{"formula": "clean wurtzite ZnO(10-10)", "case": "surface O atom (bonded to 2 Zn, and to Si of the adsorbate; 0.5 Å above the adsorbate-free surface's top heavy atom) beside the adsorbed product of the step SiH3* → SiH2* + H* (earlier: SiH3(NiPr2) dissociates at its bond to NiPr2), coverage 0.75 per nm²", "xc": "r2SCAN+rVV10", "remark": "the product may have lower forms", "shortest O–Zn bond length [Å]": 1.99, "d_max(O–Zn) [Å]": 2.03, "O–Si(ads) bond length [Å]": 1.67}
{"formula": "HfSiO4", "sg": "I4_1/amd, #141", "case": "Sb(Hf) center, net spin 1 μB at charge 0 and 0 μB at charge -1", "xc": "HISS", "remark": "one charge is never the lowest (negative U)", "ΔQ (0/-1) [amu^½ Å]": 1.84, "largest single-atom relaxation between charge states 0 and -1 [Å]": 0.11}
{"formula": "a-SiO2 surface, F surface density 4.1 nm⁻²", "case": "etch step (*O)SiF3 + CF3(g) → *O• + SiF3(CF3)(g) (CF3• breaking the last Si-O back bond, from the Si side; once the site has reacted with 1 HF), at a site where one Si atom starts bonded to F at 1.56, F at 1.56, F at 1.57, O at 1.60 Å, 1.45 nm² cell", "xc": "HSE06-D3(BJ)//r2SCAN+rVV10 with a CCSD(T) cluster correction", "remark": "not checked against measurements; one patch of a glass that a learned potential made; one site of one small amorphous model; the surface is metastable, as it has a lower form", "adsorption energy E_ads prior to reaction, with negative values for exothermic adsorption [eV]": -0.26, "reaction energy ΔE = E(separated products) − E(separated reactants) [eV]": 2.80, "reaction energy before product desorption, relative to the separated reactants [eV]": 2.50, "desorption energy of the gaseous reaction product [eV]": 0.30}
{"formula": "reaction N2H4* → 2 NH2* on Ru(0001) precovered with 1.3 dmbd per nm²", "case": "1.59 nm² cell, dmbd: 2,3-dimethylbutadiene", "xc": "harmonic transition-state theory on r2SCAN+rVV10//rev-vdW-DF2", "remark": "the same calculation in rev-vdW-DF2 missed its lab check on clean surfaces' barriers; any barrier to entering the layer is left out", "log10 of the reactive sticking coefficient at 300 °C, neglecting site blocking by the layer": 0.0}